First-principles data

crystal & symmetry & case & functional & remark & result \\
\hline
wurtzite AlN & P63mc & interstitial H next to interstitial H, charge -1, spin 1/2, about C3v symmetry, nucleus: N with 4 Al at 1.88 to 1.90 Å, 2.36 Å from the atom with the most spin, mean of 3 alike & r²SCAN on HSE06 geometries & this charge is never the stable one; in a test radical the isotropic part was over 25% off the all-electron value & ¹⁴N isotropic hyperfine coupling constant 7.47 MHz; b(¹⁴N) in A∥ = a + 2b 2.65 MHz \\
4H-SiC & P63mc & interstitial N, 4H polytype, charge 0, spin 1/2, about Cs symmetry, nucleus: N with 1 C at 1.37 Å and 2 Si at 1.69 to 1.71 Å, part of the defect, 1.37 Å from the atom with the most spin & DD-PBE0 on HSE06 geometries & - & ¹⁴N isotropic hyperfine coupling constant -2.11 MHz; b(¹⁴N) in A∥ = a + 2b 4.44 MHz; CQ(¹⁴N) -3.32 MHz; ∫(ρ↑ − ρ↓) dV over the atom's Voronoi cell 0.072 electrons \\
wurtzite GaN & P63mc & interstitial Ti, charge +2, spin 1, about C3v symmetry, nucleus: N with 4 Ga at 1.91 to 1.95 Å, 4.14 Å from the atom with the most spin, mean of 3 alike & DD-PBE0 on HSE06 geometries & - & ¹⁴N isotropic hyperfine coupling constant 1.59 MHz; b(¹⁴N) in A∥ = a + 2b 0.15 MHz; CQ(¹⁴N) 0.30 MHz; ∫(ρ↑ − ρ↓) dV over the atom's Voronoi cell 0.005 electrons \\
β-Si3N4 & P63/m & B on Si's site next to interstitial H, charge -1, spin 1/2, about C1 symmetry, nucleus: N with 3 Si at 1.73 to 1.76 Å, 2.46 Å from the atom with the most spin & HSE06 & this charge is never the stable one & ¹⁴N isotropic hyperfine coupling constant 4.66 MHz; b(¹⁴N) in A∥ = a + 2b 2.48 MHz; CQ(¹⁴N) -2.33 MHz; ηQ 0.08; ∫(ρ↑ − ρ↓) dV over the atom's Voronoi cell 0.040 electrons; atomic s spin population ρs (PAW sphere) 0.002 electrons \\
c-BN & - & nitrogen–boron divacancy (V_N–V_B), charge +1, spin 1/2, about Cs symmetry, nucleus: N with 4 B at 1.56 to 1.58 Å, 2.44 Å from the atom with the most spin, mean of 2 alike & DD-PBE0 on HSE06 geometries & - & ¹⁴N isotropic hyperfine coupling constant 7.08 MHz; b(¹⁴N) in A∥ = a + 2b 2.49 MHz; CQ(¹⁴N) 0.26 MHz; ∫(ρ↑ − ρ↓) dV over the atom's Voronoi cell 0.038 electrons \\
monoclinic HfO2 & P21/c & interstitial N, charge 0, spin 1/2, about C1 symmetry, nucleus: N with 1 O at 1.39 Å and 3 Hf at 2.19 to 2.77 Å, part of the defect and with the most spin & r²SCAN on HSE06 geometries & in a test radical the isotropic part was over 25% off the all-electron value & ¹⁴N isotropic hyperfine coupling constant 47.1 MHz; b(¹⁴N) in A∥ = a + 2b 38.3 MHz \\
Si2N2O & Cmc21 & C on N's site next to a vacancy of O, charge +2, spin 1/2, about C1 symmetry, nucleus: N with 3 Si at 1.71 to 1.74 Å, 2.84 Å from the atom with the most spin & r²SCAN on HSE06 geometries & in a test radical the isotropic part was over 25% off the all-electron value & ¹⁴N isotropic hyperfine coupling constant 7.43 MHz; b(¹⁴N) in A∥ = a + 2b 1.93 MHz \\